Calculations on a Zn atom (bonded to 4 O; 3.29 Å from the defect) at interstitial H (charge -1; as H on metal; nearest metals In at 1.8 Å, Zn at 2.1 Å, In at 2.8 Å, Ga at 3.1 Å and Zn at 3.3 Å) in amorphous InGaZnO4 cooled from the melt at 270 K/ps with HSE06 on r²SCAN geometries (remark: such values missed their lab check; a learned potential made the glass; usually not the lowest form at this charge; includes a lasting rearrangement of the glass) yield a nuclear quadrupole coupling constant C_Q of ⁶⁷Zn of 25.2 MHz.
Calculations on an ordered monolayer of the alkyne C6H10 (R-C≡CH → RCC* + ½ H2, R = butyl) on adsorbate-free Co(0001) surface (5.44 molecules/nm², 2 per cell) with rev-vdW-DF2 (remark: this kind of calculation missed its lab check; such changes were mostly too negative) yield a ΔΦ of -1.45 eV.
Calculations on an O atom (bonded to 1 H at 0.98 Å and 2 In at 2.05 to 2.15 Å; bonded to the added H; 2.9 Å into the amorphous In2O3 from the interface) at an O vacancy with added 2 H (charge +4; 0.3 Å into the amorphous In2O3 from the interface) in a stack of amorphous HfO2 on an amorphous In2O3 substrate with hybrid DFT (HSE06) (remark: one small model of the interface; includes a wider rearrangement of the stack; atoms move off their sites; the passivant doesn't stay bonded at the defect) yield a ground-state IAO charge of O of -0.76 e.
Calculations on a Zn atom (neighbours O at 1.87, 1.91 and 2.00 Å; H at 1.63 Å; nearest metal Zn at 2.85 Å; 1.63 Å from the defect) at interstitial H (charge 0; as H on metal; nearest metals Zn at 1.6 Å, Zn at 1.9 Å, In at 2.4 Å, Zn at 3.1 Å and Zn at 3.2 Å) in amorphous oxide of In and Zn in the atomic ratio 1:1 with DFT (r2SCAN) (remark: a learned potential made the glass; the structure isn't a minimum in HSE06; this form is never the stable one in HSE06) yield a s contribution to the local spin moment in the PAW sphere of -0.007 electrons, a p component of the local spin magnetization in the PAW sphere of 0.022 electrons and a d component of the site-projected spin magnetisation (PAW sphere) of 0.068 electrons.
Calculations on the reaction Hf(NMe2)4 → HfC6H18N3* + C2H6N* (Hf(NMe2)4 = tetrakis(dimethylamido)hafnium) on (2×1) oxygen-covered Mo(110) surface (½ ML in threefold sites) (1.12 nm² periodic slab, gas held at 10 Pa) with transition-state theory on optB88-vdW//r²SCAN+rVV10 (remark: r2SCAN+rVV10 missed its lab check on sticking probabilities; no saddle was found; the adsorbed molecule has a nearly broken bond; the product can fall back, so it assumes a further step that takes 1 s) yield a common logarithm of the net per-site reaction rate in s⁻¹ at 150 °C, competition from other reactions ignored of 4.1, a common logarithm of the net per-site reaction rate in s⁻¹ at 250 °C, competition from other reactions ignored of 4.1, a common logarithm of the net per-site reaction rate in s⁻¹ at 350 °C, competition from other reactions ignored of 3.6 and a common logarithm of the net per-site reaction rate in s⁻¹ at 450 °C, competition from other reactions ignored of 0.5.
Calculations on SiBr3CH3* → SiBr2CH3* + Br* on C49 TiSi2(021) (Si-terminated, a < c < b setting) with rev-vdW-DF2 yield a transition-state Si–Br bond length for the bond being broken of 2.59 angstrom, an absolute value of the transition-state imaginary frequency, frozen slab of 70 1/cm, a q_ads(TS), net Bader charge of -0.34 e and a ZPE difference between transition state and initial state of -0.03 eV.
Calculations on the gas-phase ion-pair formation e⁻ + ZrCl4(thf) → ZrCl4⁻ + THF⁺ + e⁻ (thf: tetrahydrofuran) with PBE0-D3(BJ)//ωB97X-D3(BJ) (remark: not checked against measurements) yield a thermochemical onset at 0 K of 8.35 eV.
Calculations on polar orthorhombic (Pca21) HfO2 ((001) film at -1% biaxial strain, single domain, axis 1 the long one and 3 along the polarization as counted from fluorite) with DFT (r2SCAN) (remark: not checked against measurements) yield a clamped-film piezoelectric coefficient d33,f along the film normal of -2.25 pm/V.